{"compound": "Cd1 Hg2 S5 Zn2 (112̄0) surface", "space_group": "#160", "system": "8.0 Å thick", "method": "DFT-HSE06", "calculated smallest direct gap [eV]": 2.302}
{"compound": "ordered Mg₀.₅Cd₀.₅Te (110) surface", "space_group": "#31", "system": "11.9 Å thick", "method": "HISS", "calculated smallest direct gap [eV]": 2.927}